Calculations on an α-In2Se3-type monolayer of Al2Te3 (relaxed from a polar start, fourfold metal below and sixfold above) with r²SCAN+rVV10 (remark: not checked against measurements) yield a shortest Al–Te bond length for 4-coordinate Al of 2.54 Å, a maximum Al–Te bond length for Al with coordination number 4 of 2.67 Å, a shortest Al–Te bond length for 6-coordinate Al of 2.73 Å and a maximum Al–Te bond length for Al with coordination number 6 of 2.91 Å.